Calculated properties

| Formula | Space group | System | Method | Remark | Energy of formation [eV] |
|---|---|---|---|---|---|
| Ag₃Al₄CuLa₂ | P4̄m2, no. 115 | neutral antisite Cu on the Ag sublattice (4-fold site), pure-element reservoirs, 40-atom supercell | r2SCAN+SOC | doubtful: it includes the strain energy of another functional's geometry | -0.12 |
| HgSSn | P1̄, no. 2 | neutral antisite Hg on the Sn sublattice, pure-element reservoirs, 36-atom supercell | LDA | doubtful: it includes the strain energy of another functional's geometry | 0.57 |
| Ag₁₄GaGe | Amm2, no. 38 | neutral N interstitial, pure-element reservoirs, 32-atom supercell | r²SCAN | - | 1.85 |
| MgY₃Zn₄ | R3̄m, no. 166 | neutral Zn vacancy (8-fold site), pure-element reservoirs, 32-atom supercell | PET-MAD-S 1.6 (machine-learned potential) | - | 1.11 |
| SrRh2P2 | I4/mmm | neutral P-on-Rh antisite, 25-atom cell, from the pure elements | r2SCAN-L | doubtful: it includes the strain energy of another functional's geometry | 2.45 |
| Cd₅MgS₆ | R3, no. 146 | neutral native Cd interstitial, pure-element reservoirs, 24-atom supercell | r²SCAN | - | 2.48 |
| AlRu₄Ti₅ | P4/mmm, no. 123 | neutral Al vacancy, pure-element reservoirs, 40-atom supercell | PBEsol | doubtful | 1.89 |
| ZnAl2SeTe3 | P1 | neutral Zn vacancy, 35-atom cell, from the pure elements | PBEsol | - | 2.23 |
| AsNOTh₂ | P3m1, no. 156 | neutral Th vacancy (next to 1 N and 3 O), pure-element reservoirs, 30-atom supercell | MS-B86bl | doubtful: it includes the strain energy of another functional's geometry | 7.03 |
| CuC4N2H4Cl2 | - | neutral C-on-N antisite in a sheet, 26-atom cell, from the pure elements | PBEsol | - | 0.94 |
| AuTiZr₂ | P4/mmm, no. 123 | neutral Ti vacancy, pure-element reservoirs, 32-atom supercell | PET-OMat-S (machine-learned potential) | - | 2.36 |
| Ca₂La₂Ru | P4/mmm, no. 123 | neutral antisite Ca on the La sublattice, pure-element reservoirs, 30-atom supercell | PBEsol | - | 0.12 |
| LuRhSn | P31m | neutral Lu-on-Rh antisite (next to 6 Lu and 3 Sn), 27-atom cell, from the pure elements | HSE06 | doubtful: it includes the strain energy of another functional's geometry | 3.07 |
| MgZnHfO4 | Imma | neutral Mg-on-Hf antisite, 28-atom cell, from the pure elements | optB88-vdW | doubtful: it includes the strain energy of another functional's geometry | 6.87 |
| AgAuCoSn₂ | P3m1, no. 156 | neutral Au vacancy, pure-element reservoirs, 30-atom supercell | r²SCAN | doubtful | 0.52 |
| Ge₃Si₄Sn₅ | P1, no. 1 | neutral Si vacancy (next to 2 Ge, 1 Si and 1 Sn), pure-element reservoirs, 24-atom supercell | r²SCAN | doubtful | 1.31 |
| Ge₃Si₁₁ | Cm, no. 8 | neutral Si vacancy (site 3 of 11), 28-atom cell, Si-rich growth conditions | HSE06 | doubtful: it includes the strain energy of another functional's geometry | 3.87 |
| C₂InSiZr₄ | P6̄m2, no. 187 | neutral antisite Si on the In sublattice, pure-element reservoirs, 32-atom supercell | PET-OMat-S (machine-learned potential) | - | 0.15 |
| As₆Ga₅In | P4̄m2, no. 115 | neutral Ga vacancy (site 3 of 3), pure-element reservoirs, 24-atom supercell | r²SCAN | - | 3.67 |
| Ni₆TiZn | P4/mmm, no. 123 | neutral Zn vacancy, pure-element reservoirs, 32-atom supercell | r²SCAN | - | 2.36 |
| Ag₆SbSn | P4/mmm, no. 123 | neutral Sn vacancy, pure-element reservoirs, 32-atom supercell | r²SCAN | doubtful | 0.78 |
| MnAgZn | P4/nmm | neutral Mn-on-Zn antisite, 24-atom cell, from the pure elements | PET-OMat-S (machine-learned potential) | - | 0.58 |
| Se₂SnZn | P6₃mc, no. 186 | neutral Se vacancy (next to 3 Sn), pure-element reservoirs, 32-atom supercell | LDA | doubtful: it includes the strain energy of another functional's geometry | 1.47 |
| ordered Cd₀.₅Zn₀.₅S₀.₇₅Se₀.₂₅ | P3m1, no. 156 | neutral Xe interstitial, pure-element reservoirs, 32-atom supercell | r2SCAN+D4 | doubtful: it includes the strain energy of another functional's geometry | 5.33 |